DFT results

DFT-r2SCAN predicts that wurtz-stannite Li2CdSnS4 has an electronic permittivity by r2SCAN of 4.58.